DFT results

| Formula | Symmetry | Functional | Result |
|---|---|---|---|
| monoclinic Mn<sub>3</sub>Cu<sub>2</sub>CsTe<sub>6</sub> | C2/m, no. 12 | r2SCAN+rVV10 | Cu 3d contribution to N(E<sub>F</sub>) in states per eV per Cu atom 0.16; Mn 3d contribution to N(E<sub>F</sub>) in states per eV per Mn atom 0.21; Te 5s contribution to N(E<sub>F</sub>) in states per eV per Te atom 0.009; Te 5p contribution to N(E<sub>F</sub>) in states per eV per Te atom 0.55 |
| Ba8MgIn2 | C2/m | r2SCAN meta-GGA | Ba 5d contribution to N(E<sub>F</sub>) in states per eV per Ba atom 0.62; In 5s contribution to N(E<sub>F</sub>) in states per eV per In atom 0.017; In 5p contribution to N(E<sub>F</sub>) in states per eV per In atom 0.72 |